First-principles data

ordered Hf0.5Zr0.5O2 in No. 7, H–H defect pair (H(i)–H(i)), polar orthorhombic phase, Hf and Zr in alternate (001) planes, charge 0, C1 symmetry, local vibrational mode: the highest of 4, mainly a stretch of H-H | PBEsol at r2SCAN's lattice | mode frequency (harmonic): 3866 1/cm